{"formula": "C20H10ClN5OS", "sg": "P-1, no. 2", "xc": "r2SCAN+rVV10", "field gradient Vzz (O) [×10²¹ V/m²]": -13.6, "field gradient's asymmetry (O)": 0.25, "quadrupole coupling size (O) [MHz]": 8.44, "highest NQR line (O) [MHz]": 2.50, "field gradient Vzz (S) [×10²¹ V/m²]": 18.5, "field gradient's asymmetry (S)": 0.71}